HISS gives an ultrathin sheet of Bi₂ScSbSe₆ in #8 (N = 2 layers) (remark: doubtful) an ionization energy of 6.25 eV.

HSE predicts that Ag₂ThNa₂Se₄ (001) in #12 (thickness t = 6.9 Å) has an ionization energy of 4.29 eV.

r2SCAN+D4 predicts that a sheet of SrI2 in R-3m (2 layers) has an ionization energy of 7.07 eV.

GGA-PBEsol gives SnPb₃S₃Se (112̄0) in #160 (thickness t = 4.2 Å) an ionization energy of 4.73 eV.